Calculated properties

formula & system & theory & remark & height above the topmost non-hydrogen atom of the adsorbate-free surface [Å] \\
\hline
pristine Ir(111) & Cl atom (bonded to W, and to Ir of the surface; Cl-W 2.40 Å, Cl-surface Ir 2.40 Å; one of 2 alike) of intact adsorbed WCl5, coverage 0.98 per nm² & r2SCAN+rVV10 & - & 2.5 \\
clean (110) face of TiO$_{2}$ in the rutile structure & F atom (in F4Mo; bonded to Mo; F-Mo 1.85 Å; one of 2 alike) of reacted MoF6 (split into F4MoO (with O from the slab, on O and Ti) and 2 × F (on Ti)), coverage 0.87 per nm² & r2SCAN+rVV10 & other products may be lower & 3.4 \\
hydroxylated m-HfO$_{2}$($\bar{1}$11) with terminal and bridging OH coverages of 2.3 and 2.3 nm⁻² & N atom (in C12H30N4W; bonded to 2 C and W, and to Hf of the surface; N-C 1.47 to 1.48 Å, N-W 2.17 Å, N-surface Hf 2.47 Å) of reacted W(NtBu)2(NMe2)2 (turned into C12H31N4OW (with OH from the slab, on Hf and O)), coverage 0.57 per nm² & r2SCAN+rVV10 & other products may be lower & 0.7 \\